Simulation summary

## Cl at the Σ5 (210)[001] symmetric tilt grain boundary of Ir (fcc), substitutional at Ir site, 3.03 solute atoms/nm²
r2SCAN results
smallest distance between an chlorine atom and any iridium atom: 2.34 Å
net Bader charge of the Cl solute atom: -0.35 e
solute-induced expansion normal to the boundary (relative to the clean boundary): 0.18 Å